HfO2 on In-terminated InP(001), model's 2 P atoms bonded to three In in the InP in a stack by PBEsol on HSE06 geometries (remark: atoms' shifts narrowly missed their lab check; one small model of the interface) -> average P 2p binding-energy shift in the initial-state approximation, referenced to the mean of the phosphorus atoms inside the InP -0.24 eV, minimum initial-state ΔBE(P 2p) vs. mean line in the InP interior -0.39 eV, highest initial-state P 2p core-level shift with respect to the mean in the InP interior -0.09 eV